DFT results

NiHgIn4 (space group Cmmm) by PBEsol => atomic volume 22.5 Å³ per atom
Zr3TcOs2 (space group P-3m1) by anisotropic Eliashberg theory in r²SCAN => T_c (anisotropic Eliashberg, r2SCAN) 0.0 K